SrC8 (Fddd) was studied in r2SCAN, where its bare conduction-electron plasma energy Ep equals 4.91 eV, its minimum unscreened ħω_p over polarizations equals 1.72 eV, its lowest plasmon energy equals 3.46 eV, its extent of the optically clear region above the plasmon energy equals 0.44 eV, its localized surface plasmon resonance quality factor −ε1/ε2 at 633 nm equals 2.1 and its solar absorptance αs (opaque) equals 35 %.
InIr5Sc4 (P4/mmm, tetragonal) was studied in r2SCAN, where its bare conduction-electron plasma energy Ep equals 2.33 eV, its minimum unscreened ħω_p over polarizations equals 0.89 eV, its lowest plasmon energy equals 13.11 eV, its localized surface plasmon resonance quality factor −ε1/ε2 at 633 nm equals 0.34, its solar absorptance αs (opaque) equals 41 % and its daylight transmission at 10 nm thickness equals 34 %.
Within r2SCAN, AlCu2Pt5 (Pbam, orthorhombic) is found to have a bare conduction-electron plasma energy Ep of 4.09 eV, a minimum unscreened ħω_p over polarizations of 3.37 eV, a localized surface plasmon resonance quality factor −ε1/ε2 at 633 nm of 0.61, a solar absorptance αs (opaque) of 30 %, a daylight transmission at 10 nm thickness of 22 % and a hyperbolic spectral bandwidth Δ(ħω) of 0.00 eV.
Within r2SCAN, Nb5B2Sb (I4/mcm, tetragonal) is found to have a bare conduction-electron plasma energy Ep of 2.81 eV, a minimum unscreened ħω_p over polarizations of 2.48 eV, a lowest plasmon energy of 20.40 eV, a solar absorptance αs (opaque) of 44 %, a daylight transmission at 10 nm thickness of 22 % and a hyperbolic spectral bandwidth Δ(ħω) of 0.00 eV.
AlPd3Sc2 (P-3m1, trigonal) was studied in r2SCAN, where its bare conduction-electron plasma energy Ep equals 4.58 eV, its minimum unscreened ħω_p over polarizations equals 4.45 eV, its lowest plasmon energy equals 12.30 eV, its localized surface plasmon resonance quality factor −ε1/ε2 at 633 nm equals 1.1, its solar absorptance αs (opaque) equals 37 % and its daylight transmission at 10 nm thickness equals 57 %.
Ga2AuLa2 (C2/m, monoclinic) was studied in r2SCAN, where its bare conduction-electron plasma energy Ep equals 2.26 eV, its minimum unscreened ħω_p over polarizations equals 1.66 eV, its lowest plasmon energy equals 12.55 eV, its localized surface plasmon resonance quality factor −ε1/ε2 at 633 nm equals 0.02, its solar absorptance αs (opaque) equals 45 % and its daylight transmission at 10 nm thickness equals 27 %.
Within r2SCAN, Bi2InPt2 (P21/m, monoclinic) is found to have a bare conduction-electron plasma energy Ep of 4.01 eV, a minimum unscreened ħω_p over polarizations of 3.14 eV, a lowest plasmon energy of 10.50 eV, a localized surface plasmon resonance quality factor −ε1/ε2 at 633 nm of 0.30, a solar absorptance αs (opaque) of 37 % and a daylight transmission at 10 nm thickness of 24 %.
Within r2SCAN, Sr2Rh4AuSn3 (P-4m2) is found to have a bare conduction-electron plasma energy Ep of 3.14 eV, a minimum unscreened ħω_p over polarizations of 2.32 eV, a lowest plasmon energy of 12.17 eV, a localized surface plasmon resonance quality factor −ε1/ε2 at 633 nm of 0.31, a solar absorptance αs (opaque) of 41 % and a daylight transmission at 10 nm thickness of 31 %.
Within r2SCAN+rVV10, SnSb3 (Pmm2, orthorhombic) is found to have a bare conduction-electron plasma energy Ep of 6.61 eV, a minimum unscreened ħω_p over polarizations of 4.99 eV, a lowest plasmon energy of 4.82 eV, an extent of the optically clear region above the plasmon energy of 0.00 eV, a localized surface plasmon resonance quality factor −ε1/ε2 at 633 nm of 0.87 and a solar absorptance αs (opaque) of 21 %.
PdNi2Sb (Pmmn, orthorhombic) was studied in r2SCAN, where its bare conduction-electron plasma energy Ep equals 5.40 eV, its minimum unscreened ħω_p over polarizations equals 4.97 eV, its lowest plasmon energy equals 15.32 eV, its localized surface plasmon resonance quality factor −ε1/ε2 at 633 nm equals 0.09, its solar absorptance αs (opaque) equals 41 % and its daylight transmission at 10 nm thickness equals 31 %.
In2Au9Sr (R-3m, rhombohedral) was studied in r2SCAN, where its bare conduction-electron plasma energy Ep equals 4.60 eV, its minimum unscreened ħω_p over polarizations equals 4.33 eV, its localized surface plasmon resonance quality factor −ε1/ε2 at 633 nm equals 0.62, its solar absorptance αs (opaque) equals 32 %, its daylight transmission at 10 nm thickness equals 31 % and its hyperbolic spectral bandwidth Δ(ħω) equals 0.00 eV.
Zn3NiMg2 (R-3m, rhombohedral) was studied in r2SCAN, where its bare conduction-electron plasma energy Ep equals 5.70 eV, its minimum unscreened ħω_p over polarizations equals 5.34 eV, its lowest plasmon energy equals 12.79 eV, its localized surface plasmon resonance quality factor −ε1/ε2 at 633 nm equals 0.21, its solar absorptance αs (opaque) equals 33 % and its daylight transmission at 10 nm thickness equals 16 %.
SrMnGa2Ge (P4/mmm) was studied in r2SCAN, where its bare conduction-electron plasma energy Ep equals 3.09 eV, its minimum unscreened ħω_p over polarizations equals 2.77 eV, its lowest plasmon energy equals 13.25 eV, its solar absorptance αs (opaque) equals 49 %, its daylight transmission at 10 nm thickness equals 24 % and its hyperbolic spectral bandwidth Δ(ħω) equals 0.00 eV.
Within r2SCAN, Sn2Zn2ScY (P63/mmc, hexagonal) is found to have a bare conduction-electron plasma energy Ep of 2.26 eV, a minimum unscreened ħω_p over polarizations of 1.77 eV, a lowest plasmon energy of 13.83 eV, a solar absorptance αs (opaque) of 45 %, a daylight transmission at 10 nm thickness of 20 % and a hyperbolic spectral bandwidth Δ(ħω) of 0.00 eV.
Sc4Y2Ge3O2 (I4/mmm, tetragonal) was studied in r2SCAN, where its bare conduction-electron plasma energy Ep equals 2.10 eV, its minimum unscreened ħω_p over polarizations equals 1.25 eV, its lowest plasmon energy equals 15.28 eV, its solar absorptance αs (opaque) equals 58 %, its daylight transmission at 10 nm thickness equals 33 % and its hyperbolic spectral bandwidth Δ(ħω) equals 0.00 eV.
IrLaSb (I41md, tetragonal) was studied in r2SCAN+rVV10, where its bare conduction-electron plasma energy Ep equals 2.74 eV, its minimum unscreened ħω_p over polarizations equals 2.06 eV, its lowest plasmon energy equals 13.82 eV, its solar absorptance αs (opaque) equals 51 %, its daylight transmission at 10 nm thickness equals 31 % and its hyperbolic spectral bandwidth Δ(ħω) equals 0.00 eV.